Within SG4, LaZrC (Pmmn) is found to have a ΔH_f of -0.43 eV per atom.
Within optPBE-vdW, intermetallic Sc4Zn3Mg (R-3m) is found to have a ΔH_f of -0.30 eV per atom.
InBPAs (Pmm2) was studied in hybrid DFT (HSE06), where its ΔH_f equals 0.02 eV per atom.
Within BEEF-vdW, TiTaSi4 (F222) is found to have a ΔH_f of -0.49 eV per atom.
the potassium thorium bromide K2ThBr6 (P-31m) was studied in r2SCAN+D3(BJ), where its ΔH_f equals -2.18 eV per atom.
Within TM, the yttrium aluminum fluoride YAlF6 (Fm-3m) is found to have a ΔH_f of -3.89 eV per atom.
Within DFT (r2SCAN), intermetallic LiScCu4 (F-43m) is found to have a ΔH_f of -0.17 eV per atom.
Within MS2, Ba2AuN (R-3m) (remark: doubtful: it includes the strain energy of another functional's geometry) is found to have a ΔH_f of -0.52 eV per atom.
Within TPSS, CsBrCl2 (R-3m) is found to have a ΔH_f of -1.13 eV per atom.
When GeS2 (phase not stated) is measured, the formation enthalpy is -125.4 kJ/mol (298 K). Within DFT-LDA, GeS2 (P21/c) (remark: doubtful: it includes the strain energy of another functional's geometry) is found to have a ΔH_f of -0.39 eV per atom.
Within hybrid DFT (HSE06), the potassium rubidium sulfide KRbS (P63/mmc) is found to have a ΔH_f of -0.98 eV per atom.
Within DFT (r2SCAN), the barium indium oxide Ba2In2O5 (C2/m) is found to have a ΔH_f of -2.25 eV per atom.
Within AM05, intermetallic Ti2CuSn (P4/mmm) is found to have a ΔH_f of -0.28 eV per atom.
Within DFT (r2SCAN), the sodium beryllium arsenide NaBe4As3 (R-3m) is found to have a ΔH_f of -0.31 eV per atom.
intermetallic MgPt6Ag (Fm-3m) was studied in WC, where its ΔH_f equals -0.27 eV per atom.
the magnesium gallium oxide Mg3GaO (Pm-3m) was studied in SevenNet-l3i5 (machine-learned potential), where its ΔH_f equals -1.03 eV per atom.
Mn2FeGe (F-43m) was studied in DFT (r2SCAN), where its ΔH_f equals 0.05 eV per atom.
BeZnS2 (I-42d) was studied in vdW-DF-cx (remark: doubtful: it includes the strain energy of another functional's geometry), where its ΔH_f equals -1.04 eV per atom.
AlGa4InNP5 (Cm) was studied in rev-vdW-DF2 (remark: doubtful: it includes the strain energy of another functional's geometry), where its ΔH_f equals -0.37 eV per atom.
ZrHf2S2Se4 (P3m1) was studied in HSE06+D3(BJ) (remark: doubtful: it includes the strain energy of another functional's geometry), where its ΔH_f equals -1.64 eV per atom.
intermetallic Pt2CuGa (Pmmm) was studied in DFT (r2SCAN), where its ΔH_f equals -0.48 eV per atom.
TlBa2O3Br (P4/nmm) was studied in r2SCAN+D3(BJ), where its ΔH_f equals -2.21 eV per atom.
Within hybrid DFT (HSE06), Pb3Mg2S4Se (R3m) is found to have a ΔH_f of -0.81 eV per atom.
Within r2SCAN+rVV10, the barium tin oxide Ba3SnO (Imma) is found to have a ΔH_f of -1.68 eV per atom.